rock-salt MgO with 4 Be for Mg in 16 formula units, one quasi-random cell, stress-free, space group P1, pseudocubic axes a ≤ b ≤ c
functional: LDA
remark: not checked against measurements
lattice constant a: 4.114 Å
lattice constant b: 4.115 Å
lattice constant c: 4.143 Å
volume per formula unit: 17.52 Å³
largest deviation of a cell angle from 90°: 1.4 degrees